First-principles data

gaseous FeI2⁺ (sextet, cation of: iron diiodide) was studied in ωB97X-D3(BJ) (remark: a ground state's spin is unsure), where its Fe–I distance (center to ligand) equals 2.368 Å and its θ(I–Fe–I) equals 137 deg.